First-principles data

Formula, Space group, Theory, Result
Sr₅Pu₃O₁₂, No. 38, r²SCAN+U, shortest Pu–O bond length 2.02 Å; shortest Sr–O bond length 2.40 Å
MgNbRu₂, No. 123, r2SCAN, shortest Nb–Ru bond length 2.67 Å; shortest Mg–Ru bond length 2.75 Å
Nb₂VFe, No. 123, r2SCAN, shortest Nb–Fe bond length 2.68 Å; shortest Nb–V bond length 2.71 Å
NiCo₃As₃S₅, No. 146, r2SCAN, d_NN(S–S) 2.18 Å; shortest As–S bond length 2.28 Å; shortest Co–S bond length 2.28 Å; shortest Ni–S bond length 2.32 Å